DFT results

Task: estimate the HISS result for Cl_i defect in amorphous In-Ga-Zn oxide, cation ratio In:Ga:Zn = 1:1:2 (mean over sites, E$_{F}$ = E$_{CBM}$, vs. ½Cl$_{2}$) (remark: a learned potential made the glass; not checked against measurements).
Answer: formation energy (charge -1) -1.53 eV

Q: What does rev-vdW-DF2 give for H atom adsorbed on Ru(0001) at a F precoverage of 9.8 nm⁻² (lateral cell area: 1.02 nm²) (remark: this method missed its lab check on clean surfaces)?
A: The formation energy (against H2(g)) is -0.41 eV and the change in adsorption energy from the clean surface (positive if weaker) is 0.21 eV.

Task: estimate the rev-vdW-DF2 result for Mo(NH$_{3}$)Cl$_{5}$/β-Mo$_{2}$N(001) (mixed Mo/N termination) (remark: this method missed its lab check; some starts fell apart, so it may be short-lived).
Answer: formation energy (against Mo(s), HCl(g), NH3(g) and H2(g)) -6.69 eV

Task: estimate the optB88-vdW//rev-vdW-DF2 result for cyclo[CH(Si)CHCHCHCH]* on Si-terminated HfSi(210) (b < c < a setting) (remark: the same calculation in rev-vdW-DF2 missed its lab check).
Answer: formation energy (against SiH4(g), CH4(g) and H2(g)) 5.31 eV

Q: What does HISS give for interstitial F in amorphous In-Ga-Zn oxide (In:Ga:Zn = 2:1:2) (at a site where it rests at charge -1 as a fluoride ion, with F bonded to Zn at 1.97 Å, In at 2.32 Å, Fermi level at the conduction band minimum, against ½F2) (remark: a learned potential made the glass; not checked against measurements; one site in one model)?
A: The formation energy (charge -1) is -3.46 eV.

Q: What does HISS give for O_i defect in amorphous In-Ga-Zn oxide, cation ratio In:Ga:Zn = 1:4:1 (at a site where it rests at charge 0 as a peroxide ion, with O bonded to Zn at 1.96 Å, Ga at 2.08 Å, and O bonded to Ga at 1.88 Å, Zn at 2.08 Å, Fermi level at the conduction band minimum, against ½O2) (remark: a learned potential made the glass; not checked against measurements, and a related check on crystals missed; one site in one model)?
A: The formation energy (charge 0) is 0.56 eV and the formation energy (charge -2) is -1.88 eV.

Q: What does r²SCAN+rVV10//rev-vdW-DF2 give for Ta(CH3O)4 adsorbed on Al-terminated Al3Ta(110) (remark: the same calculation in rev-vdW-DF2 missed its lab check)?
A: The formation energy (against Ta(s), CH4(g), H2O(g) and H2(g)) is -1.06 eV.

Q: What does RPBE//rev-vdW-DF2 give for OH adsorbed on CH$_{2}$CHCH$_{2}$-precovered Rh(111) with 3.0 CH$_{2}$CHCH$_{2}$ per nm² (lateral cell area: 1.01 nm²) (remark: the same calculation in rev-vdW-DF2 missed its lab check on clean surfaces)?
A: The formation energy (against H2O(g) and H2(g)) is 0.76 eV and the change in adsorption energy from the clean surface (positive if weaker) is 0.23 eV.

Q: What does DD-PBE0 give for O_i defect in amorphous In-Ga oxide, cation ratio In:Ga = 1:1 (at a site where it rests at charge 0 as a peroxide ion, with O bonded to Ga at 1.89 Å, In at 2.21 Å, and O bonded to In at 2.15 Å, Ga at 2.27 Å, In at 2.37 Å, Fermi level at the conduction band minimum, against ½O2) (remark: a learned potential made the glass; not checked against measurements, and a related check on crystals missed; one site in one model)?
A: The formation energy (charge 0) is 1.39 eV and the formation energy (charge -2) is -1.29 eV.

Task: estimate the DD-PBE0 result for H$_{2}$ as a molecular interstitial in an amorphous oxide with cation composition In:Ga = 1:2 (mean of sites neighboring voids, ε$_{F}$ at the CBM, chemical potential set by H$_{2}$ gas) (remark: a learned potential made the glass; not checked against measurements).
Answer: formation energy (charge 0, where H2 stays whole) 0.33 eV

Q: What does DFT-r2SCAN give for a doubly H-occupied O vacancy in amorphous In$_{2}$O$_{3}$ (site average, E$_{F}$ at the conduction-band edge, referenced to ½O$_{2}$ and ½H$_{2}$) (remark: a learned potential made the glass; not checked against measurements)?
A: The formation energy (charge +2) is 1.44 eV and the formation energy (charge 0) is 4.10 eV.

Task: estimate the DFT-HSE06 result for H_i near the a-Al$_{2}$O$_{3}$/a-SiO$_{2}$ interface (4.9 Å inside a-Al$_{2}$O$_{3}$ from interface 2, coordinated by 1 O (q = +1) or 2 Al (q = -1), E$_{F}$ = E$_{V}$ of a-Al$_{2}$O$_{3}$, H$_{2}$ molecule reference) (remark: one site in one model; includes a wider rearrangement of the stack; not converged with the cell's size; not checked against measurements).
Answer: formation energy (charge -1) 4.19 eV